CeRhGe [Pnma]; r2SCAN; density of electronic states at ε_F 0.45 per eV per atom
AuS [C2/c]; r2SCAN; Au 5d PDOS at E_F (states/eV/Au atom) 0.16; S 3p PDOS at E_F (states/eV/S atom) 0.32
MgVP2O7 [P21/c]; r2SCAN+U; conduction-band effective mass 0.52 m₀
Au₅Zn₂ [Ibam]; r2SCAN; ε_2^inter(3 eV) 6.9; ε_2^inter(5 eV) 4.6